Computed values

formula	space group	system	method	remark	result
trigonal Ti2Ru3Ga	P-3m1, No. 164	substitutional In impurity at the Ga site (InGa), 1/6 substitution	rev-vdW-DF2	doubtful: it includes the strain energy of another functional's geometry	substitution energy 1.23 eV
monoclinic SrLaCuTe3	P21/m, No. 11	-	r²SCAN	-	theoretical band gap 0.67 eV
tetragonal TiRhCu	I4mm, No. 107	(110) surface plane, 11.1 Å thick film	AM05	-	density of states within about 0.2 eV of the Fermi level 0.775 states/eV per atom
tetragonal RuB	I41md, No. 109	(110) surface plane, 6.0 Å thick film	HSE	doubtful: it includes the strain energy of another functional's geometry	surface energy 2.90 J/m2